Calculated properties

LAK on r2SCAN geometries gives an O atom (bonded to 3 Ga; 1.81 Å from the defect) at interstitial H (charge +1; as a hydroxyl; nearest metals Ga at 2.4 Å, Zn at 2.5 Å, Ga at 2.7 Å, Ga at 2.8 Å and Zn at 2.8 Å) in a-GaZnO (Ga:Zn = 2:1) (remark: such values missed their lab check; a learned potential made the glass) a ¹⁷O NMR quadrupolar coupling parameter C_Q of 3.72 MHz.

hybrid DFT (HSE06) gives an O vacancy (charge +1; the missing O was bonded to 2 Ga and 1 Zn; nearest metals Zn at 1.8 Å, Ga at 1.8 Å, Ga at 2.8 Å, Ga at 3.7 Å and In at 3.9 Å) in amorphous InGaZnO4 of low density (5.24 g/cm³) (remark: not checked against measurements; a learned potential made the glass) an energy relative to the average of the two neighboring charge states (positive if this form is never stable) of 0.95 eV.

scalar-relativistic LDA predicts that an isolated neutral O–Bi atom pair (CM-frame energies, classical scattering off the repulsive wall of the lowest electronic state found) (remark: not checked against measurements) has a σ_m at 100 eV of 3.36 Å², a σ_m at 300 eV of 2.04 Å², a σ_m at 1000 eV of 1.04 Å² and a σ_m at 3000 eV of 0.501 Å².

PBEsol on r2SCAN+rVV10 geometries predicts that (0001)-oriented wurtzite Al0.67Sc0.33N between shorted (111)-oriented aluminum electrodes (8 cation planes thick, ordered alloy with zigzag chains of the rarer cation, fcc Al strained to fit the film, abrupt single-domain model, with 1 N added for each outermost cation at its top interface, polarized away from the top interface) (remark: not checked against measurements; an electrode reconstructed; an electrode reconstructed in the reference capacitor; includes any change in the interface's reconstruction) has an uncorrected N incorporation energy at the stoichiometric interface, referenced to N2 at 0 K of -2.57 eV per N added.

r2SCAN+rVV10 predicts that a surface Zr atom (bonded to 6 O, and to N of the adsorbate; 1.3 Å below the adsorbate-free surface's top heavy atom; one of 2 alike) beside reacted SiMe3(NHSiMe3) (split into C3H9Si (on O) and C3H10NSi (on Zr)) on bare monoclinic-phase ZrO2 (-111) substrate (adsorbed at an areal density of 0.75/nm²) (remark: other products may be lower) has a length of the shortest zirconium–oxygen bond of 2.07 Å, a longest Zr-O bond distance of 2.26 Å and a distance from surface Zr to the bonded N atom of the adsorbate of 2.33 Å.

DFT (r2SCAN) gives B1-phase AlN with Zn occupying 12.5% and Mo occupying 4.17% of cation sites (fully relaxed, single Al40Zn6Mo2N48 SQS) (remark: the same calculation in r2SCAN+rVV10 missed its lab check) an E − E_wz of 348.7 meV per formula unit.

DFT (PBEsol) predicts that interstitial F in BN [F-43m] (charge +1) (remark: from a small supercell, whose images affect the defect strongly) has a distance from F to each of its 2nd to 3rd closest B neighbors of 2.02 Å and a radial force constant k_r between F and each of the 2nd to 3rd closest neighbouring B atoms of 7.8 eV/Å².

harmonic transition-state theory on r2SCAN+rVV10//rev-vdW-DF2 gives cyclo[C(CH2CH3)(SiI2)CHCHCHCH]* → cyclo[C(CH2CH3)(SiI)CHCHCHCH]* + I* on CsCl-type RuSi(110) with mixed Ru/Si termination (remark: the same calculation in rev-vdW-DF2 missed its lab check on barriers) a log10 of the forward rate coefficient in s⁻¹ at 200 °C of 8.2, a log10 of the forward rate coefficient in s⁻¹ at 300 °C of 8.7, a log10 of the forward rate coefficient in s⁻¹ at 400 °C of 9.0 and a log10 of the reverse rate coefficient in s⁻¹ per surface site at 300 °C, for unit coverages of the reacting species of 7.2.

PBEsol ΔSCF on r2SCAN+rVV10 geometries predicts that a surface Ru atom (bonded to 6 Al and 4 Ru, and to F of the adsorbate; level with the adsorbate-free surface's top heavy atom; one of 2 alike) beside reacted SiF4 (split into F3Si (on Ru) and F (on Al and Ru)) on bare RuAl(110) (coverage 1.00 per nm²) (remark: its lab check passed, but had no case like this; other products may be lower) has a Ru 3d5/2 binding energy shift relative to the substrate peak of -0.12 eV.

RPBE on rescaled rev-vdW-DF2 geometries predicts that germanium replacing one host atom in the outermost plane of the aluminum (111) surface (remark: the same calculation in rev-vdW-DF2 missed its lab check on pure metals) has an E_f(Ge_Al) with respect to solid Ge and Al of 0.10 eV and an impurity segregation energy, E(this site) − E(same site type 4.7 Å deep) of -0.35 eV.

DFT-LDA predicts that the polar Pca2₁ phase of HfO2 with 12.5 cat.% Ta and N on 6.25% of anion sites (zero external stress, single Hf28Ta4O60N4 SQS cell, concerted ferroelectric switching via tetragonal geometry) (remark: the same calculation in r2SCAN+rVV10 missed its lab check; the tetragonal structure is distorted; real films switch at far lower fields) has an ideal coercive field from the steepest point of the switching energy profile, forward of 19.3 MV/cm and an E_c,int from the path's maximum slope, backward direction of 20.2 MV/cm.

HSE06 (relaxed in HSE06) gives oxygen vacancy (V_O) in amorphous indium zinc oxide with In:Zn = 1:2 (mean of the samples) (remark: a learned potential made the glass; not checked against measurements; the RPA puts such levels lower in energy; some of its traps are shallow in r2SCAN, and may ionise in a larger cell) an E_C − ε(+2/0) with each charge state at its lowest-energy site of -0.38 eV.

PBEsol on HSE06 geometries gives As_O in beta-gallium oxide (charge +2, spin 1/2, on the O site with 3 Ga at a mean 1.91 Å, about C1 symmetry, nucleus: O with 3 Ga at 1.84 to 1.98 Å, 2.96 Å from the atom with the most spin) (remark: this charge is never the stable one) an isotropic ¹⁷O hyperfine constant A_iso of -35.1 MHz, an A_dip(¹⁷O) (A∥ = A_iso + 2A_dip) of -9.98 MHz, a ¹⁷O quadrupolar coupling constant C_Q of 5.51 MHz and a Voronoi spin population of the atom of 0.069 electrons.

r2SCAN+rVV10 gives the ligand transfer F* + HCOOH → HCOO* + HF, which hands HCOO to a top Hf atom (originally bonded to 5 F and 3 O) on fluorinated (-111) surface of monoclinic HfO2 with 18.3 F atoms per nm² (1.31 nm² surface cell) (remark: the saddle may be that of another motion; the starting site has a lower form; the surface is metastable, as it has a lower form) a Bader charge of the reacting Hf atom at the transition state of 2.82 e, a Bader charge of the reacting F atom at the transition state of -0.74 e and a Bader charge of the reacting H atom at the transition state of 0.79 e.

r2SCAN ΔSCF on r2SCAN+rVV10 geometries predicts that an S atom (in F4S, which has no bond to the surface; bonded to 4 F) of reacted SF6 (split into F4S (with no bond to the surface) and 2 × F (on Ti)) on TiN(111) with a complete O monolayer at the would-be N positions and 1/3 ML of H bound to O (adsorbed at an areal density of 1.08/nm²) (remark: not checked against measurements; an idealized termination; other products may be lower) has an initial-state S 2p3/2 CLS vs S bonded to 6 F in SF6(g), after adding Φ of the adsorbate-free surface of -4.24 eV.

DFT (r2SCAN) gives an O atom (bonded to 1 In and 3 Zn; 2.89 Å from the defect) at an O vacancy (charge 0; the missing O was bonded to 3 In and 1 Zn; nearest metals In at 1.8 Å, Zn at 1.8 Å, In at 2.5 Å, In at 3.1 Å and Zn at 3.6 Å) in a-InGaZnO (In:Ga:Zn = 4:2:3) (remark: such values missed their lab check; a learned potential made the glass; the sign means little, as η is near 1) a ¹⁷O NMR quadrupolar coupling parameter C_Q of -1.57 MHz and an EFG asymmetry parameter η of 0.94.

ωB97X-D3(BJ) predicts that the gas-phase reaction WCl5 + Si(OOH)(OSiH3)3 → W(OOSi(OSiH3)3)Cl4 + HCl (second reactant: a molecular model of a hydroperoxide; surface modeled: silica) (remark: the new group bends back onto the metal, which a surface may not allow) has a new W–O bond length in the first product of 1.90 Å, a Mayer bond index for the W-O bond formed in the first product of 1.01 and a Hirshfeld partial charge on the W atom of the first product of 0.55 e.

HISS predicts that O_i defect in amorphous In-Ga-Zn oxide, cation ratio In:Ga:Zn = 5:1:6 (at a site where it rests at charge 0 as a peroxide ion, with O bonded to In at 2.24 Å, In at 2.31 Å, Zn at 2.42 Å, and O bonded to In at 2.20 Å, In at 2.31 Å, In at 2.35 Å, Fermi level at the conduction band minimum, against ½O2) (remark: a learned potential made the glass; not checked against measurements, and a related check on crystals missed; a single hole may be bound too weakly; one site in one model) has an E^f (q = -1) of -0.18 eV.

HSE06 on r2SCAN geometries predicts that SiGe (F-43m) with N replacing 3.7% of the Ge atoms (8.7×10²⁰ cm⁻³) (chemically ordered alloy, ordered neutral dopants, lattice constants fixed at pristine r2SCAN values, dopant site symmetry 3m, SOC neglected) (remark: not checked against measurements; another form is close in energy, and other methods may prefer it) has a computed mean in-gap impurity-band position ⟨E_IB⟩ − E_VBM (minority spin) of 0.87 eV, a computed lower edge of the minority-spin impurity band in the gap relative to the VBM of 0.23 eV, a computed E_top − E_VBM of the minority-spin in-gap impurity band of 1.18 eV, an in-gap impurity band (IB) occupancy for minority spin of 1 %, a projection of the spin-down (minority) in-gap impurity band onto the N atom of 8 % and a contribution of the atoms neighboring N to the minority-spin in-gap impurity band of 29 %.

rev-vdW-DF2 on r2SCAN+rVV10 geometries predicts that a lone molybdenum (Mo) atom on free-standing pristine graphene, lattice stretched 6% in both in-plane directions (remark: not checked against measurements; assumes that the spin changes freely) has a trans-sheet penetration energy barrier measured from the as-landed position of 3.73 eV.

HSE06 on r2SCAN geometries predicts that a Zn atom (bonded to 3 O; to 4 O without the defect; 3.23 Å from the defect) at an O vacancy holding two H (charge +2; as one H on metal and a hydroxyl; the missing O was bonded to 2 Ga and 2 Zn; nearest metals Ga at 1.8 Å, Zn at 2.2 Å, Ga at 2.3 Å, Zn at 2.5 Å and Ga at 3.2 Å) in a-GaZnO (Ga:Zn = 5:1) (remark: such values missed their lab check; a learned potential made the glass) has a zinc-67 quadrupolar coupling C_Q of 46.1 MHz.

DFT (r2SCAN) predicts that antipolar o-Hf0.5Zr0.5O2 (Pbca) with Ce substituted at 6.25% of the cation sites (polar-phase (111) in-plane lattice, ε_∥ = -3%, this phase in its lowest-energy epitaxial orientation, single quasirandom Hf15Zr15Ce2O64 supercell) (remark: not checked against measurements) has a computed E_gap (counting any defect levels) of 2.63 eV.

rev-vdW-DF2 gives Me-amd-covered Ru(10-15) (1.35 nm² cell, Me-amd: N,N'-dimethylacetamidinate) (remark: not checked against measurements; a forced packing, past saturation) an average formation energy per adsorbate at a coverage of 4.4 nm⁻², relative to gas-phase CH4, NH3 and H2 of 3.31 eV and an average formation energy per adsorbate at a coverage of 5.2 nm⁻², relative to gas-phase CH4, NH3 and H2 of 4.19 eV.

r2SCAN+rVV10 gives the band of the wag of SiH2 bonded to two O (mixed with the bend of OH bonded to Si; antisymmetric Si-O stretch of O bonded to two Si; one mode per cell) at the reacting site after the step O-H* + O-SiH3* → (O)2SiH2* + H2 (earlier: SiH3(NiPr2) binds at O-H and loses NiPr2 as HNiPr2) on amorphous SiO2 surface carrying 4.1 × 10¹⁴ OH/cm² (cell area 1.5 nm²) (remark: such values missed their lab check in r2SCAN+rVV10; one small patch, and a learned potential made the glass; the product may have lower forms) a ν̃_harm of 942 cm-1.